Computed values

We ran DFT (r2SCAN) on a Zn atom (bonded to 6 O at 1.87 to 2.37 Å) in low-density non-crystalline InGaZnO4 (mass density 5.53 g/cm³) (defect-free, quenched sample 5) (remark: such values missed their lab check; a learned potential made the glass) and found that its electric quadrupole interaction constant C_Q(⁶⁷Zn) is -37.5 MHz and its asymmetry parameter η of the electric field gradient tensor is 0.47.